Simulation summary

Q: What does MACE-MPA-0 (machine-learned potential) give for tetragonal B2CSe (I-42d) (remark: without LO-TO splitting)?
A: The highest-frequency Γ mode without LO–TO splitting is 753 cm⁻¹.